DFT results

RbNa4CuO2Se (space group P4/mmm) by HSE12 => frequency of the lowest Γ-point optical mode (negative values denote imaginary frequencies) 62.43 1/cm
tetragonal TlLi₂PO₄ (space group I4̄2m, tetragonal), -0.5% uniaxial deformation along [100] by LDA+SOC => frequency of the lowest Γ-point optical mode (negative values denote imaginary frequencies) 63.18 1/cm
Sr2Pd3In (space group R-3m), on the lattice of Ca2Pd3In by r²SCAN => frequency of the lowest Γ-point optical mode (negative values denote imaginary frequencies) 74.97 1/cm
rhombohedral ordered In₀.₂Ga₀.₆Al₀.₂N (space group R3m, rhombohedral) by r²SCAN => frequency of the lowest Γ-point optical mode (negative values denote imaginary frequencies) 69.00 1/cm
orthorhombic ordered In₀.₂₅Ga₀.₅Al₀.₂₅As (space group Pmm2, orthorhombic), biaxially strained by +0.8% in the (001) plane by r²SCAN => frequency of the lowest Γ-point optical mode (negative values denote imaginary frequencies) 57.55 1/cm
HgGa4Sb4Te (space group R3m), +2% uniaxial strain along [11-20] by GGA-PBEsol => frequency of the lowest Γ-point optical mode (negative values denote imaginary frequencies) 20.98 1/cm
Ag3Cu2In (space group P-6m2) by GGA-PBEsol => frequency of the lowest Γ-point optical mode (negative values denote imaginary frequencies) 46.41 1/cm
rhombohedral Cu₃Rh₂ (space group R3̄m, rhombohedral) by HSE => frequency of the lowest Γ-point optical mode (negative values denote imaginary frequencies) 66.96 1/cm
Cu3Au-type Pt₃V, uniaxial strain ∥ [001]: +3%, transverse dimensions constant by CHGNet 0.3.0 (machine-learned potential) => frequency of the lowest Γ-point optical mode (negative values denote imaginary frequencies) 33.67 1/cm
tetragonal Ga₃P₂Sb (space group P4̄m2, tetragonal) by r²SCAN => frequency of the lowest Γ-point optical mode (negative values denote imaginary frequencies) 47.34 1/cm
orthorhombic ordered CdBeS₁.₅Se₀.₅ (space group Amm2, orthorhombic), 5 GPa by r²SCAN => frequency of the lowest Γ-point optical mode (negative values denote imaginary frequencies) 44.14 1/cm, ε∞ (isotropic average) 5.633, directionally averaged long-wavelength refractive index 2.373
monoclinic AlZn₃ (space group C2/m, monoclinic) by GGA-PBEsol => frequency of the lowest Γ-point optical mode (negative values denote imaginary frequencies) 82.68 1/cm
monoclinic ordered PbZnS₀.₅TeSe₀.₅ (space group Pm, monoclinic) by GGA-PBEsol => frequency of the lowest Γ-point optical mode (negative values denote imaginary frequencies) 24.72 1/cm
rhombohedral YLiSSe (space group R3m, rhombohedral) by GGA-PBEsol => frequency of the lowest Γ-point optical mode (negative values denote imaginary frequencies) 135.7 1/cm, ε∞ (isotropic average) 6.729, directionally averaged long-wavelength refractive index 2.594, refractive index difference ne − no -0.243
trigonal BGa₃Al₄N₈ (space group P3m1, trigonal) by PET-MAD-S 1.6 (machine-learned potential) => frequency of the lowest Γ-point optical mode (negative values denote imaginary frequencies) 70.97 1/cm
tetragonal ordered Hf₀.₅Zr₁.₅Pd (space group P4mm, tetragonal) by r²SCAN => frequency of the lowest Γ-point optical mode (negative values denote imaginary frequencies) 67.25 1/cm
chalcopyrite MgGeAs₂ by PET-OMAD-S (machine-learned potential) => frequency of the lowest Γ-point optical mode (negative values denote imaginary frequencies) 61.10 1/cm
trigonal Sn₂Ge₃C (space group P3m1, trigonal) by GGA-PBEsol => frequency of the lowest Γ-point optical mode (negative values denote imaginary frequencies) 42.02 1/cm
trigonal Mn₂CaP₂ (space group P3̄m1, trigonal), +0.75% uniaxial deformation along [0001] by HSE (remark: doubtful) => frequency of the lowest Γ-point optical mode (negative values denote imaginary frequencies) 124.1 1/cm
tetragonal Mo₅Er (space group P4/mmm, tetragonal) by PET-OMat-S (machine-learned potential) => frequency of the lowest Γ-point optical mode (negative values denote imaginary frequencies) 72.22 1/cm
yuanjiangite (SnAu), biaxially strained by -2.4% in the (0001) plane by r²SCAN => frequency of the lowest Γ-point optical mode (negative values denote imaginary frequencies) 58.19 1/cm
zinc-blende MgSe, biaxially strained by -2.25% in the (110) plane by r²SCAN => frequency of the lowest Γ-point optical mode (negative values denote imaginary frequencies) 280.1 1/cm
Ba3BeN2Se (space group P4/mmm) by MACE-MPA-0 (machine-learned potential) => frequency of the lowest Γ-point optical mode (negative values denote imaginary frequencies) -127.7 1/cm
rhombohedral ZnCdMgS₃ (space group R3m, rhombohedral) by SevenNet-0 (machine-learned potential) => frequency of the lowest Γ-point optical mode (negative values denote imaginary frequencies) 49.10 1/cm